Computed values

ordered W0.375Mo0.625N in No. 12 / PET-OMat-S (machine-learned potential) / shear modulus (VRH average): 219.8 GPa / polycrystalline Young's modulus (Hill): 545.2 GPa / Poisson's ratio (Hill): 0.240 / longitudinal wave speed cL in a polycrystal: 7.397 km/s / vt (polycrystal): 4.326 km/s / Debye temperature derived from elastic moduli: 660.7 K